Calculated properties

ordered W₀.₇₅Mo₀.₂₅ (space group Fm-3m) by HISS (remark: doubtful) => density of states within about 0.2 eV of the Fermi energy 0.303 states/eV per atom
Pd₂SrSiSb (space group I4mm) by r2SCAN => density of states within about 0.2 eV of the Fermi energy 0.465 states/eV per atom
HgPb₄TeSe₄ (space group I4/m) by TM => density of states within about 0.2 eV of the Fermi energy 0.140 states/eV per atom
Ga₂Ni₄TiY (space group P-6m2), with the lattice vectors of YScNi₄Ga₂ by PBEsol => density of states within about 0.2 eV of the Fermi energy 0.756 states/eV per atom
Mo3S2Se4 (space group P-3m1) by r2SCAN+rVV10 => density of states within about 0.2 eV of the Fermi energy 0.377 states/eV per atom
ZnPdAgMg (space group F-43m), with the lattice vectors of MgRhPdZn by LDA => density of states within about 0.2 eV of the Fermi energy 0.307 states/eV per atom, average Fermi velocity 11.25 10⁵ m/s
AlIn₃Sb₂As₂ (space group R3m), +2.4% equibiaxial strain in (0001), other strain components zero by BEEF-vdW => density of states within about 0.2 eV of the Fermi energy 0.052 states/eV per atom, elastic strain energy 10.70 meV atom⁻¹, avg. in-plane stress (+ = tension) 2.114 GPa
Ti3MoRh2 (space group P4/mmm), on the lattice of Ti3MoCu2 by WC => density of states within about 0.2 eV of the Fermi energy 0.703 states/eV per atom
Cu3Al (space group I4/mmm), on the lattice of Co3Al by MVS => density of states within about 0.2 eV of the Fermi energy 0.240 states/eV per atom, average Fermi velocity 12.54 10⁵ m/s
Ba2CaNbS6 (space group C2/m) by r2SCAN-L => density of states within about 0.2 eV of the Fermi energy 0.865 states/eV per atom
BaRhAl2 (space group R-3m) by r2SCAN => density of states within about 0.2 eV of the Fermi energy 0.669 states/eV per atom, average Fermi velocity 5.146 10⁵ m/s, ħω_p (directional average) 4.879 eV, ⟨ρλ⟩ (orientational average) 13.35 10⁻¹⁶ Ω m², basal-plane ρλ 9.709 10⁻¹⁶ Ω m², out-of-plane (c-axis) ρλ product 53.51 10⁻¹⁶ Ω m²
MoW₂Ta₃ (space group P2/m) by r2SCAN => density of states within about 0.2 eV of the Fermi energy 0.714 states/eV per atom